bimolecular oxidative-addition reaction between Co(CO)₃(g) and CH₄(g) producing CoH(CH₃)(CO)₃(g) by r2SCAN-D4//ωB97X-D3(BJ) (remark: the same calculation in ωB97M-V missed its lab check on activation energies) -> ΔH‡(298 K) relative to separated reactants on the doublet surface 64.2 kJ mol⁻¹
SnClI + HI → SnI₂ + HCl (gas-phase protonolysis) by PW6B95-D3(BJ)//ωB97X-D3(BJ) (remark: the same calculation in ωB97M-V missed its lab check on activation energies) -> ΔH‡(298 K) relative to separated reactants on the singlet surface -16.2 kJ mol⁻¹
gas-phase protolysis B(CH3)3 + CH3C(O)OH → B(CH3)2(OC(CH3)(O)) + CH4 by r2SCAN-D4//ωB97X-D3(BJ) (remark: the same calculation in ωB97M-V missed its lab check on activation energies) -> ΔH‡(298 K) relative to separated reactants on the singlet surface 10.8 kJ mol⁻¹
the gas-phase protolysis RhCl3 + PH3 → Rh(PH2)Cl2 + HCl by r2SCAN-D4//ωB97X-D3(BJ) (remark: the same calculation in ωB97M-V missed its lab check on activation energies; the saddle lies below the separated products; a ground state's spin is unsure) -> enthalpy of activation at 298 K (triplet pathway, from separated reactants) -88.8 kJ mol⁻¹
gas-phase abstraction Rh(MeCp)(chd) + NH2 → Rh(cyclo[CH2CHCHCHCHCH])(MeCp) + NH3, chd: 1,3-cyclohexadiene by PW6B95-D3(BJ)//ωB97X-D3(BJ) (remark: the same calculation in ωB97M-V missed its lab check on activation energies) -> ΔH‡(298 K) relative to separated reactants on the doublet surface 0.6 kJ mol⁻¹
RhCl(PF₃)₂ + N₂O → RhOCl(PF₃)₂ + N₂ (O transfer, gas phase) by PBE0-D3(BJ)//ωB97X-D3(BJ) (remark: the same calculation in ωB97M-V missed its lab check on activation energies; spin-contaminated; a lower saddle may exist; a far lower saddle may exist) -> ΔH‡(298 K) relative to separated reactants on the singlet surface 149.5 kJ mol⁻¹
the gas-phase protolysis MoBr4 + N2H4 → Mo(NH2NH)Br3 + HBr by ωB97M-V//ωB97X-D3(BJ) (remark: this method missed its lab check on activation energies; the saddle lies below the separated products) -> enthalpy of activation at 298 K (triplet pathway, from separated reactants) -21.8 kJ mol⁻¹
vapor-phase ligand metathesis of TiHI₃ with SiH₄ giving TiH₂I₂ and SiH₃I by ωB97M-V//ωB97X-D3(BJ) (remark: not checked against measurements; the saddle lies below the separated products) -> ΔH‡(298 K) relative to separated reactants on the singlet surface 74.2 kJ mol⁻¹
the gas-phase protolysis TaH3Cp2 + CH3C(O)OH → TaH3(CH3C(O)O)Cp + CpH by PW6B95-D3(BJ)//ωB97X-D3(BJ) (remark: the same calculation in ωB97M-V missed its lab check on activation energies; part of the path wasn't followed, so the barrier may be higher) -> ΔH‡(298 K) relative to separated reactants on the singlet surface 154.5 kJ mol⁻¹
gas-phase protolysis Pt(MeCp)(CH3)3 + CH3C(O)OH → Pt(CH3C(O)O)(MeCp)(CH3)2 + CH4 by r2SCAN-D4//ωB97X-D3(BJ) (remark: the same calculation in ωB97M-V missed its lab check on activation energies) -> ΔH‡(298 K) relative to separated reactants on the singlet surface 86.0 kJ mol⁻¹
Ga(CH₃)₃ + CH₃SH → Ga(CH₃S)(CH₃)₂ + CH₄ (gas-phase protonolysis) by PBE0-D3(BJ)//ωB97X-D3(BJ) (remark: the same calculation in ωB97M-V missed its lab check on activation energies) -> ΔH‡(298 K) relative to separated reactants on the singlet surface 24.4 kJ mol⁻¹
WCl₄F + HF → WCl₃F₂ + HCl (gas-phase protonolysis) by r2SCAN-D4//ωB97X-D3(BJ) (remark: the same calculation in ωB97M-V missed its lab check on activation energies; strong spin-orbit coupling is left out) -> ΔH‡(298 K) relative to separated reactants on the doublet surface -16.7 kJ mol⁻¹
the gas-phase oxidative addition Rh(EtCp) + HI → RhH(EtCp)I by r2SCAN-D4//ωB97X-D3(BJ) (remark: the same calculation in ωB97M-V missed its lab check on activation energies) -> enthalpy of activation at 298 K (triplet pathway, from separated reactants) -86.7 kJ mol⁻¹
the gas-phase protolysis BCl3 + (CH3)3CNH2 → BCl2NHC(CH3)3 + HCl by PW6B95-D3(BJ)//ωB97X-D3(BJ) (remark: the same calculation in ωB97M-V missed its lab check on activation energies) -> ΔH‡(298 K) relative to separated reactants on the singlet surface 6.0 kJ mol⁻¹
the gas-phase reaction HfCp2Cl2 + cyclo[CH2SiH2CH2SiH2] → Hf(CH2SiH2CH2SiH2Cl)Cp2Cl, second reactant: a molecular model of a carbosilane ring of two Si; surface modeled: a low-k organosilicate by PBE0-D3(BJ)//ωB97X-D3(BJ) (remark: not checked against measurements; another of the model's groups binds in the highest saddle, which may lie too low) -> ΔH‡(298 K) relative to separated reactants on the singlet surface 120.4 kJ mol⁻¹
gas-phase reaction CoCp(CO)2 + Si(OH)(OSiH3)3 → Co(OH)(CO)2 + Si(OSiH3)3(cyclo[CHCHCHCHCH]), second reactant: a molecular model of a lone silanol; surface modeled: silica by ωB97M-V//ωB97X-D3(BJ) (remark: not checked against measurements; another of the model's groups binds in the highest saddle, which may lie too low) -> ΔH‡(298 K) relative to separated reactants on the singlet surface 250.0 kJ mol⁻¹
the gas-phase protolysis InCp + CH3OH → In(CH3O) + CpH by CCSD(T)//ωB97X-D3(BJ) (remark: the same calculation in ωB97M-V missed its lab check on activation energies; the saddle lies below the separated products; its basis overbinds saddles with such heavy atoms, so the barrier is probably too low) -> ΔH‡(298 K) relative to separated reactants on the singlet surface 65.2 kJ mol⁻¹
oxidative addition step from Ru(dmbd)(CO)₂ and H₂S to RuH(dmbd)(SH)(CO)₂ (gas phase), dmbd: 2,3-dimethylbutadiene by PBE0-D3(BJ)//ωB97X-D3(BJ) (remark: the same calculation in ωB97M-V missed its lab check on activation energies) -> ΔH‡(298 K) relative to separated reactants on the singlet surface -40.4 kJ mol⁻¹
gas-phase reaction of ReF₆ with CH₃CH(CH₃)OH to form Re(CH₃CH(CH₃)O)F₅ by proton transfer and HF elimination by ωB97M-V//ωB97X-D3(BJ) (remark: this method missed its lab check on activation energies; strong spin-orbit coupling is left out) -> ΔH‡(298 K) relative to separated reactants on the doublet surface 27.7 kJ mol⁻¹
gas-phase abstraction pathway from ScBr₃ + CH₃ to ScBr₂ + CH₃Br by PBE0-D3(BJ)//ωB97X-D3(BJ) (remark: the same calculation in ωB97M-V missed its lab check on activation energies; the saddle lies below the separated products) -> ΔH‡(298 K) relative to separated reactants on the doublet surface 53.1 kJ mol⁻¹
the gas-phase ligand exchange SiHF3 + BH3 → SiH2F2 + BH2F by CCSD(T)//ωB97X-D3(BJ) (remark: not checked against measurements) -> ΔH‡(298 K) relative to separated reactants on the singlet surface 67.7 kJ mol⁻¹
Hf(OH)₃F + H₂O → Hf(OH)₄ + HF (gas-phase protonolysis) by ωB97M-V//ωB97X-D3(BJ) (remark: this method missed its lab check on activation energies; the saddle lies below the separated products) -> ΔH‡(298 K) relative to separated reactants on the singlet surface 11.1 kJ mol⁻¹
MoO₂Cl₂ + CH₃SH → MoO₂(CH₃S)Cl + HCl (gas-phase protonolysis) by r2SCAN-D4//ωB97X-D3(BJ) (remark: the same calculation in ωB97M-V missed its lab check on activation energies) -> ΔH‡(298 K) relative to separated reactants on the singlet surface 39.7 kJ mol⁻¹
the gas-phase insertion GeH4 + SiHCl → GeH3SiH2Cl by PW6B95-D3(BJ)//ωB97X-D3(BJ) (remark: the same calculation in ωB97M-V missed its lab check on activation energies; a lower saddle may exist) -> ΔH‡(298 K) relative to separated reactants on the singlet surface -0.5 kJ mol⁻¹
the gas-phase protolysis Ga(CH3)2Cl + HCl → Ga(CH3)Cl2 + CH4 by CCSD(T)//ωB97X-D3(BJ) (remark: the same calculation in ωB97M-V missed its lab check on activation energies; its basis overbinds saddles with such heavy atoms, so the barrier is probably too low) -> ΔH‡(298 K) relative to separated reactants on the singlet surface 43.4 kJ mol⁻¹
the gas-phase protolysis Ta((CH3)3CN)(N(CH3)2)3 + (CH3)2NNH2 → Ta(CH3N(CH3)NH)((CH3)3CN)(N(CH3)2)2 + HN(CH3)2 by PBE0-D3(BJ)//ωB97X-D3(BJ) (remark: the same calculation in ωB97M-V missed its lab check on activation energies) -> ΔH‡(298 K) relative to separated reactants on the singlet surface 11.0 kJ mol⁻¹
the gas-phase protolysis Cu(iPr-amd) + (CH3)3CNH2 → Cu((CH3)3CNH) + HiPr-amd, HiPr-amd: N,N'-diisopropylacetamidine, iPr-amd: N,N'-diisopropylacetamidinate by PW6B95-D3(BJ)//ωB97X-D3(BJ) (remark: the same calculation in ωB97M-V missed its lab check on activation energies; the saddle lies below the separated products) -> ΔH‡(298 K) relative to separated reactants on the singlet surface -77.6 kJ mol⁻¹
the gas-phase silylation Co(acac)2 + Si2H6 → Co(SiH3)(acac) + SiH3OC(CH3)(CHC(CH3)(O)), acac: acetylacetonate by PBE0-D3(BJ)//ωB97X-D3(BJ) (remark: not checked against measurements; the saddle lies below the separated products) -> enthalpy change from separated reactants to the quartet-path TS at 298 K 112.0 kJ mol⁻¹
vapor-phase protonolysis CpRh(η⁴-C4H6) + CH₃OH → Rh(CH₂CHCHCH₂)(CH₃O) + CpH by r2SCAN-D4//ωB97X-D3(BJ) (remark: the same calculation in ωB97M-V missed its lab check on activation energies; the saddle lies below the separated products) -> ΔH‡(298 K) relative to separated reactants on the singlet surface 102.9 kJ mol⁻¹
gas-phase reaction MoH2Cp2 + Si(OH)(CH3)(OSiH3)2 → MoH(OSi(CH3)(OSiH3)2)Cp2 + H2, second reactant: a molecular model of a silanol beside a methyl; surface modeled: a low-k organosilicate by PW6B95-D3(BJ)//ωB97X-D3(BJ) (remark: not checked against measurements) -> ΔH‡(298 K) relative to separated reactants on the singlet surface 152.3 kJ mol⁻¹
the gas-phase oxidative addition IrCp + CH3OH → IrH(CH3O)Cp by ωB97M-V//ωB97X-D3(BJ) (remark: this method missed its lab check on activation energies; strong spin-orbit coupling is left out) -> ΔH‡(298 K) relative to separated reactants on the singlet surface -60.4 kJ mol⁻¹
bimolecular oxidative-addition reaction between CoCl₂(g) and SiH₂Cl₂(g) producing Co(SiH₂Cl)Cl₃(g) by PW6B95-D3(BJ)//ωB97X-D3(BJ) (remark: the same calculation in ωB97M-V missed its lab check on activation energies) -> activation enthalpy at 298 K (from separated reactants, sextet path) 370.5 kJ/mol